Simulation summary

Task: estimate the r²SCAN+rVV10 result for a freestanding (101)-oriented HfO2 thin film 8 cation layers thick, cut from the ferroelectric orthorhombic Pca2_1 phase (polar axis ∥ c, biaxial strain ε = +1.5%, uncapped) (remark: not checked against measurements; it may have no barrier to the lower form; only metastable).
Answer: projection of the mid-slab polar displacement onto its bulk direction, normalized by the bulk magnitude 41 % and magnitude of the lateral cation–anion polar displacement at the film's mid-thickness 0.102 angstrom

Task: estimate the r²SCAN+rVV10 result for a free-standing (010) film of 2 cation layers cut from polar orthorhombic (Pca21) Hf0.5Zr0.5O2 (polar axis c, Hf and Zr in alternate planes, bare) (remark: not checked against measurements; it may have no barrier to the lower form; only metastable).
Answer: projection of the mid-slab polar displacement onto its bulk direction, normalized by the bulk magnitude 99 %, magnitude of the lateral cation–anion polar displacement at the film's mid-thickness 0.285 angstrom and out-of-plane cation–anion polar displacement magnitude δ_⊥ at the film center 0.000 angstrom